DFT results

HSE06 on r2SCAN geometries gives a Ga atom (bonded to 5 O; 3.43 Å from the defect) at interstitial H (charge -1; as H on metal; nearest metals Zn at 1.7 Å, In at 1.8 Å, Ga at 2.9 Å, Zn at 3.0 Å and In at 3.2 Å) in a-InGaZnO4 (remark: such values missed their lab check; a learned potential made the glass; usually not the lowest form at this charge; includes a lasting rearrangement of the glass) a C_Q (e²qQ/h) of ⁷¹Ga of 23.8 MHz.